First-principles data

MgZnSi2O6 (C2/c) was studied in MACE-MPA-0 (machine-learned potential) (remark: doubtful: the cell and its end members may not have kept one structure), where its alloy formation enthalpy from the C2/c parent compounds MgSiO3 and ZnSiO3 equals -7.561 meV atom⁻¹.
Within DFT-PBE, monoclinic Mg3O12Si4Zn (C2) (remark: doubtful: it includes the strain energy of another functional's geometry) is found to have an alloy formation enthalpy from the C2/c parent compounds MgSiO3 and ZnSiO3 of 4.219 meV atom⁻¹.